Calculated properties

Compound & Symmetry & Case & Method & Remark & Result \\
\hline
monoclinic SnRhTe (100) surface & No. 14 & thickness t = 11.8 Å & hybrid DFT (HSE06) & doubtful: it includes the strain energy of another functional's geometry & surface energy 0.72 J/m2 \\
tetragonal Al$_{3}$Ru$_{2}$ & No. 139 & Au$_{Al}$ defect (next to 6 Al and 8 Ru), 1/15 substitution & optB88-vdW & - & density of states within about 0.4 eV of the Fermi level 0.296 states/eV per atom \\